First-principles data

## bare Mo(110) vs. amorphous Si3N4 (4.3 nm⁻² NH2, 4.3 nm⁻² NH), initial uptake of Mo(CO)6 after the inhibitor butanoic acid (100 Pa; a layer with a one-molecule gap in each cell wherever it stays), P_prec = 10 Pa
transition-state theory on rev-vdW-DF2//r2SCAN+rVV10 (no better than guessing on published processes) results
remark: this method missed its lab check on sticking probabilities; first steps on ideal surfaces, not a film's selectivity; one patch of a glass that a learned potential made; the limits are for a further step that takes 1 s or no time; the slab has a lower form; this approach missed its lab check on selectivity; uptake on Mo(110) is rough
lower limit of log10 of the uptake rate on Mo(110) over that on Si3N4 (150 °C): 9.3
lower limit of log10 of the uptake rate on Mo(110) over that on Si3N4 (250 °C): 4.7
upper limit of log10 of the uptake rate on Mo(110) over that on Si3N4 (150 °C): 14.6
upper limit of log10 of the uptake rate on Mo(110) over that on Si3N4 (250 °C): 11.2